Task: estimate the r2SCAN result for CaAl2Si2O8 in P-3c1.
Answer: maximum over directions of the r2SCAN lattice thermal conductivity (LTC) at 300 K 10.99 W m-1 K-1

Q: What does r2SCAN give for yttrium tungstate in P-1, triclinic (temperature: 300)?
A: The maximum over directions of the r2SCAN lattice thermal conductivity (LTC) at 300 K is 1.61 W m-1 K-1, the isotope-pure κ_ph at T = 300 K, averaged over directions (BTE, r2SCAN) is 1.45 W m-1 K-1, the 4-phonon to total scattering rate ratio for heat-carrying modes (phonon BTE, r2SCAN, 300 K) is 15.9 %, the thermal-conductivity-weighted median phonon mean free path at 300 K from r2SCAN BTE calculations is 8.5 nm, the r2SCAN phonon thermal conductivity in the a direction at 300 K from Boltzmann transport theory is 1.52 W m-1 K-1 and the lattice thermal conductivity along the b axis at 300 K (BTE, r2SCAN) is 1.55 W m-1 K-1.

Q: What does r2SCAN give for WBaSiN4 in P6_3, hexagonal (temperature: 300)?
A: The maximum over directions of the r2SCAN lattice thermal conductivity (LTC) at 300 K is 2.90 W m-1 K-1, the isotope-pure κ_ph at T = 300 K, averaged over directions (BTE, r2SCAN) is 1.76 W m-1 K-1, the 4-phonon to total scattering rate ratio for heat-carrying modes (phonon BTE, r2SCAN, 300 K) is 22.7 %, the thermal-conductivity-weighted median phonon mean free path at 300 K from r2SCAN BTE calculations is 2.0 nm, the r2SCAN phonon thermal conductivity in the a direction at 300 K from Boltzmann transport theory is 1.18 W m-1 K-1 and the lattice thermal conductivity along the b axis at 300 K (BTE, r2SCAN) is 1.18 W m-1 K-1.

Q: What does r2SCAN give for Mg11Bi2Ba2Tl2F34 in P-1, triclinic (temperature: 300)?
A: The maximum over directions of the r2SCAN lattice thermal conductivity (LTC) at 300 K is 1.37 W m-1 K-1, the isotope-pure κ_ph at T = 300 K, averaged over directions (BTE, r2SCAN) is 1.29 W m-1 K-1, the 4-phonon to total scattering rate ratio for heat-carrying modes (phonon BTE, r2SCAN, 300 K) is 13.4 %, the thermal-conductivity-weighted median phonon mean free path at 300 K from r2SCAN BTE calculations is 18.2 nm, the r2SCAN phonon thermal conductivity in the a direction at 300 K from Boltzmann transport theory is 1.25 W m-1 K-1 and the lattice thermal conductivity along the b axis at 300 K (BTE, r2SCAN) is 1.34 W m-1 K-1.

Task: estimate the r2SCAN result for Al2Au2Sr3O5 in I2_13, cubic (temperature: 300).
Answer: maximum over directions of the r2SCAN lattice thermal conductivity (LTC) at 300 K 0.79 W m-1 K-1, isotope-pure κ_ph at T = 300 K, averaged over directions (BTE, r2SCAN) 0.79 W m-1 K-1, 4-phonon to total scattering rate ratio for heat-carrying modes (phonon BTE, r2SCAN, 300 K) 15.0 %, thermal-conductivity-weighted median phonon mean free path at 300 K from r2SCAN BTE calculations 1.4 nm, r2SCAN phonon thermal conductivity in the a direction at 300 K from Boltzmann transport theory 0.79 W m-1 K-1 and lattice thermal conductivity along the b axis at 300 K (BTE, r2SCAN) 0.79 W m-1 K-1

Q: What does r2SCAN give for Mo2TaLa2TlO12 in P-1, triclinic (temperature: 300)?
A: The maximum over directions of the r2SCAN lattice thermal conductivity (LTC) at 300 K is 1.01 W m-1 K-1, the isotope-pure κ_ph at T = 300 K, averaged over directions (BTE, r2SCAN) is 0.79 W m-1 K-1, the 4-phonon to total scattering rate ratio for heat-carrying modes (phonon BTE, r2SCAN, 300 K) is 23.1 %, the thermal-conductivity-weighted median phonon mean free path at 300 K from r2SCAN BTE calculations is 0.9 nm, the r2SCAN phonon thermal conductivity in the a direction at 300 K from Boltzmann transport theory is 1.00 W m-1 K-1 and the lattice thermal conductivity along the b axis at 300 K (BTE, r2SCAN) is 0.83 W m-1 K-1.

Task: estimate the r2SCAN result for Ca3As2O6 in P-1, triclinic.
Answer: maximum over directions of the r2SCAN lattice thermal conductivity (LTC) at 300 K 2.24 W m-1 K-1

Task: estimate the r2SCAN result for Hf4Zn4Cd2Ba7O21 in Cm, monoclinic.
Answer: maximum over directions of the r2SCAN lattice thermal conductivity (LTC) at 300 K 1.60 W m-1 K-1